Simulation summary

Q: What does rev-vdW-DF2 give for CH2N adsorbed on the Co (0001) facet (remark: this method missed its lab check)?
A: The formation energy referenced to gas-phase CH4, NH3 and H2 is 0.96 eV.

Task: estimate the r2SCAN+rVV10//rev-vdW-DF2 result for SiF adsorbate on Mo3Si(110), Si-terminated (remark: the same calculation in rev-vdW-DF2 missed its lab check).
Answer: formation energy referenced to gas-phase HF, SiH4 and H2 -1.74 eV

Task: estimate the optB88-vdW//rev-vdW-DF2 result for cyclic CH2CH2CH2CH2CH adsorbed on Al-terminated Al3Ta(110) (remark: the same calculation in rev-vdW-DF2 missed its lab check).
Answer: E_f (vs. CH4(g), H2(g)) 3.47 eV

Task: estimate the HISS result for H_i near the SiO2/GaN interfaces (polar faces of GaN) (4.8 Å into the GaN from interface 2, the N face, (000-1), of GaN against SiO2, bonded to 1 N at charge +1, bonded to 3 Ga at charge -1, Fermi level at the VBM of GaN, against H2 molecules) (remark: one site in one model; not checked against measurements).
Answer: E_f (q = +1) -1.17 eV, E_f (q = 0) 3.12 eV and E_f (q = -1) 5.37 eV